r2SCAN+rVV10 run on initially clean GaAs(110) with 8.9 adsorbed HCl molecules per nm², 1.35 nm² cell (remark: a rebuilt layer, which a real surface needn't reach; this method missed its lab check on level shifts) finished: E_VBM − E_vac for the upper half of the slab = -5.54 eV, lowest empty level of the top half of the slab, measured from vacuum = -3.91 eV
r2SCAN+rVV10 run on bare 4H-SiC(11-20), 1.07 nm² cell finished: E_VBM − E_vac for the upper half of the slab = -5.64 eV, lowest empty level of the top half of the slab, measured from vacuum = -4.63 eV
HSE06//r2SCAN+rVV10 run on initially bare monoclinic HfO2(-111), after adsorbing 1.5 HBr per nm², 1.31 nm² cell finished: E_VBM − E_vac for the upper half of the slab = -7.52 eV, lowest empty level of the top half of the slab, measured from vacuum = -2.19 eV
r2SCAN+rVV10 run on diamond(111), with one H on each top C atom, after adsorbing 1.1 O per nm², 0.88 nm² cell (remark: this method missed its lab check on level shifts) finished: E_VBM − E_vac for the upper half of the slab = -3.94 eV, lowest empty level of the top half of the slab, measured from vacuum = -0.80 eV
HSE06//r2SCAN+rVV10 run on (100) surface of Si0.5Ge0.5, reconstructed p(2×2) with buckled dimers and initially bare, after adsorbing 1.6 Cl per square nanometre, 1.23 nm² cell (remark: one random arrangement of the alloy; r2SCAN+rVV10 missed its lab check on level shifts) finished: E_VBM − E_vac for the upper half of the slab = -5.66 eV, lowest empty level of the top half of the slab, measured from vacuum = -4.74 eV
HSE06//r2SCAN+rVV10 run on HF-dosed hydroxylated m-ZrO2(001), 7.5 bridging OH/nm² before dosing and 1.9 HF/nm² adsorbed, 1.07 nm² cell finished: E_VBM − E_vac for the upper half of the slab = -7.70 eV, lowest empty level of the top half of the slab, measured from vacuum = -2.29 eV
r2SCAN+rVV10 run on (001) surface of monoclinic WO3, bare at first, then loaded with 0.9 HCl per nm², 1.08 nm² cell finished: E_VBM − E_vac for the upper half of the slab = -8.13 eV, lowest empty level of the top half of the slab, measured from vacuum = -6.78 eV
HSE06//r2SCAN+rVV10 run on hydroxylated tetragonal SrTiO3(001) surface with SrO termination in reconstructed form, carrying OH that bridge two Sr and lattice OH, after 0.8 OH per nm² were exchanged for F, 1.21 nm² cell finished: E_VBM − E_vac for the upper half of the slab = -5.94 eV, lowest empty level of the top half of the slab, measured from vacuum = -2.24 eV